compound, space group, case, method, remark, result
m-ZrO2, -, "Mn incorporated on the Zr sublattice, net spin 1 μB at charge +2 and 2 μB at charge +1", DD-r2SCAN, the spin is unsure; may be a broken-symmetry spin state, "ΔQ (+2/+1) 2.46 amu^½ Å; largest atom displacement on changing charge state, +2/+1 0.22 angstrom"
A-La2O3, -, "Cr incorporated on the La sublattice, net spin 4 μB at charge -1 and 5 μB at charge -2, in a metastable form at charge -1", DFT (r2SCAN), one charge is never the lowest (negative U); the spin is unsure, "ΔQ (-1/-2) 2.32 amu^½ Å; largest atom displacement on changing charge state, -1/-2 0.17 angstrom"
HfZrO4, Pc, "Y on Zr's site next to a vacancy of O, on the O site with 1 Hf + 2 Zr neighbours at a mean 2.11 Å, net spin 1 μB at charge 0 and 0 μB at charge -1, in a metastable form at charge -1", hybrid DFT (HSE06), the pair isn't bound at some charges, "ΔQ (0/-1) 2.33 amu^½ Å; largest atom displacement on changing charge state, 0/-1 0.12 angstrom"
gallium interstitial near the heterointerface of an amorphous HfO2 film on amorphous InGaZn4O7, -, "0.1 Å into the amorphous HfO2 from interface 2, bonded to 5 O at charge +3, bonded to 5 O at charge +1", hybrid DFT (HSE06), one site in one model; one charge is only metastable; this method missed its lab check; includes rebonding, ΔQ (+3/+1) 20.1 amu^½ Å